compound	system	method	remark	result
bilayer ZrSe2 stacked AbC AcB with one layer rotated in plane by 180°	under a vertical pressure of 4 GPa, sites lettered from the bottom, anions in capitals	LDA	not checked against measurements	Ev vs. top-surface vacuum level -5.553 eV; conduction band minimum relative to the top vacuum level -5.385 eV
Mg-Ti co-doped wurtzite AlN with 16.7% Mg and 16.7% Ti on the cation sites	(0001) film at +2% biaxial strain, one quasi-random Al32Mg8Ti8N48 cell, single domain	LDA	not checked against measurements	piezoelectric constant e33 2.99 C/m2; piezoelectric constant e31 -0.60 C/m2; piezoelectric constant e15 -0.15 C/m2; e31,f piezoelectric coefficient of a substrate-clamped film -2.86 C/m2
amorphous InGaZnO4 generated with a cooling rate of 270 K/ps	Ga atom (bonded to 4 O; 2.69 Å from the defect) at interstitial H (charge +1; as a hydroxyl; nearest metals Ga at 2.3 Å, Ga at 2.7 Å, Zn at 2.7 Å, In at 2.8 Å and Zn at 3.0 Å)	HSE06 on r²SCAN geometries	such values missed their lab check; a learned potential made the glass	C_Q(⁷¹Ga) 19.1 MHz
m-HfO2	copper substitutional on hafnium (Cu_Hf), charge -1, spin 1, about C1 symmetry, nucleus: O with 1 Cu at 1.92 Å and 2 Hf at 2.03 to 2.10 Å, 1.92 Å from the atom with the most spin, mean of 2 alike	DD-PBE0 on HSE06 geometries	the ground state is unsure	Fermi contact hyperfine coupling a_iso of ¹⁷O -33.4 MHz; ¹⁷O dipolar hyperfine coupling T (A∥ = a_iso + 2T) -14.6 MHz; oxygen-17 quadrupole coupling constant (QCC) -4.84 MHz; net unpaired spin inside the atomic Voronoi polyhedron 0.176 electrons
monoclinic (P21/c) HfO2 with In on 6.25% of the cation sites and compensating vacancies on 1.56% of the O sites	clamped to the polar phase's (111) plane at -2% biaxial strain, in its own lowest orientation, one quasi-random Hf30In2O63 cell	LDA	not checked against measurements; the monoclinic phase is strongly distorted	smallest pseudocubic lattice constant 4.987 angstrom; intermediate-length cell edge in the pseudocubic setting 5.102 angstrom; length of the longest pseudocubic cell edge 5.286 angstrom
solid Ni(C12H28NP2Se)2 (C12H28NP2Se has SMILES CC(C)P(N=P([Se-])(C(C)C)C(C)C)C(C)C)	molecular crystal, space group P21/c, 2 formula units per primitive cell	rev-vdW-DF2	-	mean Ni-Se bond length 2.307 angstrom; mean Ni-P bond length 2.226 angstrom; shortest intermolecular H···H distance 2.12 angstrom; shortest non-bonded C...H distance between molecules 2.80 angstrom; shortest intermolecular C···C distance 3.38 angstrom
In-Ga-Zn oxide (amorphous, 2:2:1 metal atomic ratio)	defect-free, quenched sample 6	HSE06 ΔSCF on r²SCAN geometries	such values missed their lab check; a learned potential made the glass	avg. O 1s − In 3d BE separation shift (sample minus In2O3 crystal) 0.09 eV; average O 1s − Ga 2p core-level binding energy difference minus that of crystalline β-Ga2O3 -0.28 eV; avg. O 1s − Zn 2p BE separation shift (sample minus ZnO crystal) -0.28 eV
the aqueous cleavage of the Si-N bond of Si(NH2)3-NH2 (a cluster model of silicon nitride) by NH2OH (by its O)	3 further explicit waters, etchant at 1 mol/L, associative path	ωB97M-V/C-PCM//B3LYP-D4	this method missed its lab check; the change with temperature is unreliable; ωB97M-V's Si-N barriers are far below those from measured etch rates	log₁₀(k_TST/s⁻¹) per bond (80 °C, [etchant] = 1 M) 0.1
BMe3 adsorbed on bare α-Al2O3(0001)	coverage 0.73 per nm², intact	RPBE-D3//r²SCAN+rVV10	not checked against measurements	E_ads (negative for stable adsorption) -0.75 eV
gas-phase reaction AlH2(OSiMe3) → AlH2 + OSiMe3	-	a collision-limit estimate on ωB97M-V//PBE0-D3(BJ)	not checked against measurements	common logarithm of an upper bound on the high-pressure-limit rate constant in s⁻¹ at 200 °C -44.8; common logarithm of an upper bound on the high-pressure-limit rate constant in s⁻¹ at 300 °C -33.8; common logarithm of an upper bound on the high-pressure-limit rate constant in s⁻¹ at 400 °C -26.1
HCOOH(a) → HCO(a) + OH(a) on Rh(111) precovered with 9.9 × 10¹⁴ CO/cm²	1.01 nm² cell	rev-vdW-DF2	this method missed its lab check on clean surfaces' barriers; the barrier may be too high, as the path starts above the reactants' lowest state	forward barrier Ea,fwd, referenced to the adsorbed reactant 1.48 eV; reverse activation energy relative to the separately adsorbed products 0.66 eV; TS energy vs. gas-phase reactant 0.59 eV
gaseous La(iPrCp)3	-	PBE0-D3(BJ)	-	shortest La–C bond distance between the central atom and a ligand 2.791 angstrom; maximum La-C distance between the central atom and its ligands 2.870 angstrom; q_IAO of the central La 1.09 e; Bader charge of the central La atom 1.86 e
gaseous CMe2	name: dimethylcarbon	B2GP-PLYP-D3(BJ)//ωB97X-D3(BJ)	not checked against measurements	vertical electron detachment energy of the anion 0.46 eV
cerium-doped wurtzite Zn0.67Mg0.33O (4.17% of the cation sites) with 4.17% compensating cation vacancies	stress-free, one quasi-random Zn28Mg16Ce2O48 cell, single domain	LDA	not checked against measurements	stiffness tensor element c11 173 GPa; stiffness tensor element c12 108 GPa; stiffness tensor element c13 95 GPa; stiffness tensor element c33 133 GPa; stiffness tensor element c44 40 GPa
GaSb	silicon substitutional on gallium (Si_Ga)	HSE	this method missed its lab check	upper limit of the stable charge-state range 1 e; lowest stable charge state q 0.00 e
single Nb atom on freestanding pristine graphene	-	rev-vdW-DF2 on r²SCAN+rVV10 geometries	not checked against measurements; assumes that the spin changes freely	barrier to cross the sheet from its landing position 6.21 eV